First-principles data

Pb2HfSnO6 [Fm-3m]
functional: HISS
electron effective mass m*: 0.30 m0

Y3NiLiCuAl3 [P-62c], +1.6% biaxial strain in the (0001) plane
functional: DFT (r2SCAN)
atomic volume: 20 Å³/atom

C10H4Br2N4S4 [P21/c]
functional: r2SCAN+D3(BJ)
minimum distance from S to its nearest neighbors: 1.558 Å
longest S bond length in the first coordination shell: 1.729 Å

Ni7Si [Fm-3m]
functional: DFT (LDA)
DOS near EF (about ±0.2 eV): 1.414 states/eV per atom
degree of spin polarisation around EF: -49.25 %
largest on-site spin moment: 0.445 Bohr magnetons

Cr2AgN [Pmmn]
functional: PET-OMat-S (machine-learned potential)
remark: not the ground state; without LO-TO splitting
ω_max(Γ): 557 cm^-1

FePt4Ni4 [I4/mmm], -1.6% uniaxial strain along [100]
functional: MACE-MPA-0 (machine-learned potential)
atomic volume: 13 Å³/atom

Ti4PdCu [I422]
functional: optB88-vdW
DOS near EF (about ±0.2 eV): 1.456 states/eV per atom

Sc3CoMn2 [P4/mmm]
functional: TM
remark: doubtful: it includes the strain energy of another functional's geometry
formation energy per atom: 0.0 eV atom⁻¹